Simulation summary

| crystal | case | theory | remark | harmonic frequency of the defect's highest localized mode with the host clamped [cm-1] | Bader effective charge of that N [e] |
|---|---|---|---|---|---|
| N occupying the oxygen site in underdense a-InGaZnO<sub>4</sub> (ρ = 5.53 g cm⁻³) | charge -1, as a nitride ion, with N bonded to Ga at 1.87 Å, Ga at 1.95 Å, Zn at 2.00 Å, In at 2.11 Å | r²SCAN | a learned potential made the glass | 775 | -1.59 |